AlIrPt2Co2 [P4mm], cell parameters taken from Co2Pt2NiAl by r²SCAN -> magnetic moment 0.7 μB/atom
MnP2 (manganese diphosphide) [P6/mmm] by vdW-DF (remark: not the ground state) -> magnetic moment 0.0 μB/atom
Al3Fe4 [I4/mmm] by GGA-PBEsol -> magnetic moment 1.1 μB/atom
hexagonal gadolinium(III) oxide [P-3m1], +1.12% shear, axes [1-100] and [0001] by GGA-PBEsol -> magnetic moment 2.8 μB/atom
FeSb2 [I4/mcm] by LDA (VWN) -> magnetic moment 0.7 μB/atom
ordered Co2Ge0.5Si0.5 [P4/mmm], cell parameters taken from Pt4GeSi by r²SCAN -> magnetic moment 0.9 μB/atom
PtMnO4 [P-1] by LDA -> magnetic moment 0.0 μB/atom
MgTiCu2 [P4/mmm] by GGA-PBEsol -> magnetic moment 0.1 μB/atom
Pd6VTiSc4 [C2/m] by rMS-RPBEl -> magnetic moment 0.2 μB/atom
CaFeO2 [P4/mmm], on the lattice of CaCuO2 by OFR2 -> magnetic moment 0.8 μB/atom
VTlF3 [Pm-3m] by GGA-PBEsol -> magnetic moment 0.0 μB/atom
FeTa5 [P4/mmm], (100) plane strained biaxially by +2.4%, remaining dimensions unchanged by r²SCAN -> magnetic moment 0.1 μB/atom